Calculated properties

crystal & symmetry & theory & result \\
\hline
hexagonal K$_3$NaOs$_2$O$_9$ & P6$_3$/mmc, No. 194 & r2SCAN meta-GGA & ε$_2$^inter(3 eV) 3.3; ε$_2$^inter(5 eV) 2.4 \\
SrCu5In2 & Immm & r2SCAN meta-GGA & ε$_2$^inter(3 eV) 7.2; ε$_2$^inter(5 eV) 4.3 \\
hexagonal La$_3$Rh$_2$PdIn$_3$ & P$\bar{6}$2m, No. 189 & r2SCAN meta-GGA & ε$_2$^inter(0.5 eV) 90; ε$_2$^inter(0.75 eV) 44; ε$_2$^inter(1 eV) 27; ε$_2$^inter(1.25 eV) 19; ε$_2$^inter(1.5 eV) 24; ε$_2$^inter(2 eV) 19 \\
hexagonal Sr$_3$Zn$_2$Al$_4$ & P$\bar{6}$m2, No. 187 & r2SCAN meta-GGA & ε$_2$^inter(0.5 eV) 42; ε$_2$^inter(0.75 eV) 39; ε$_2$^inter(1 eV) 23; ε$_2$^inter(1.25 eV) 13; ε$_2$^inter(1.5 eV) 13; ε$_2$^inter(2 eV) 17 \\
Zn$_3$CsF$_9$ & P6/mmm & r2SCAN meta-GGA & ε$_2$^inter(3 eV) 0.05; ε$_2$^inter(5 eV) 0.04 \\
cubic YRu$_4$Sb$_{12}$ & Im$\bar{3}$, No. 204 & r2SCAN meta-GGA & ε$_2$^inter(3 eV) 24; ε$_2$^inter(5 eV) 12 \\
tetragonal Sc$_2$CoIr & P4/mmm, No. 123 & r2SCAN meta-GGA & ε$_2$^inter(3 eV) 15; ε$_2$^inter(5 eV) 14 \\
Hf2Rh2Cu2InAl & P-4m2 & r2SCAN meta-GGA & ε$_2$^inter(0.5 eV) 42; ε$_2$^inter(0.75 eV) 14; ε$_2$^inter(1 eV) 13; ε$_2$^inter(1.25 eV) 43; ε$_2$^inter(1.5 eV) 20; ε$_2$^inter(2 eV) 9.0 \\
hexagonal LaPd$_2$In & P6$_3$/mmc, No. 194 & r2SCAN meta-GGA & ε$_2$^inter(0.5 eV) 72; ε$_2$^inter(0.75 eV) 34; ε$_2$^inter(1 eV) 20; ε$_2$^inter(1.25 eV) 14; ε$_2$^inter(1.5 eV) 13; ε$_2$^inter(2 eV) 5.9 \\
tetragonal PrCuGa$_3$ & I4mm, No. 107 & r2SCAN meta-GGA & ε$_2$^inter(0.5 eV) 42; ε$_2$^inter(0.75 eV) 45; ε$_2$^inter(1 eV) 39; ε$_2$^inter(1.25 eV) 39; ε$_2$^inter(1.5 eV) 28; ε$_2$^inter(2 eV) 30 \\
tetragonal LaAu$_2$Al$_2$ & P4/nmm, No. 129 & r2SCAN meta-GGA & ε$_2$^inter(3 eV) 7.3; ε$_2$^inter(5 eV) 8.7 \\
Sc2Pt9Zn & P4/mmm & r2SCAN meta-GGA & ε$_2$^inter(0.5 eV) 51; ε$_2$^inter(0.75 eV) 41; ε$_2$^inter(1 eV) 29; ε$_2$^inter(1.25 eV) 27; ε$_2$^inter(1.5 eV) 23; ε$_2$^inter(2 eV) 26 \\
MnCoPdAl & F-43m & r2SCAN meta-GGA & ε$_2$^inter(3 eV) 12; ε$_2$^inter(5 eV) 6.2 \\
Ba3Ir2O7 & I4/mmm & r2SCAN meta-GGA & ε$_2$^inter(0.5 eV) 5.8; ε$_2$^inter(0.75 eV) 5.3; ε$_2$^inter(1 eV) 0.15; ε$_2$^inter(1.25 eV) 0.30; ε$_2$^inter(1.5 eV) 0.39; ε$_2$^inter(2 eV) 0.52 \\
monoclinic Ni$_2$PdGe$_2$ & Pm, No. 6 & r2SCAN meta-GGA & ε$_2$^inter(0.5 eV) 59; ε$_2$^inter(0.75 eV) 42; ε$_2$^inter(1 eV) 38; ε$_2$^inter(1.25 eV) 29; ε$_2$^inter(1.5 eV) 27; ε$_2$^inter(2 eV) 18 \\
orthorhombic Ca$_3$GaP & Pnma, No. 62 & r2SCAN+rVV10 & ε$_2$^inter(0.5 eV) 13; ε$_2$^inter(0.75 eV) 10; ε$_2$^inter(1 eV) 16; ε$_2$^inter(1.25 eV) 12; ε$_2$^inter(1.5 eV) 9.2; ε$_2$^inter(2 eV) 11 \\